formula	case	functional	remark	C_Q(¹⁷O) [MHz]
a-InGaZnO₄ obtained at a quenching rate of 270 K ps⁻¹	O atom (bonded to 2 In and 1 Ga at 1.83 to 2.12 Å), defect-free, quenched sample 2	HSE06 on r2SCAN geometries	such values missed their lab check; a learned potential made the glass	4.95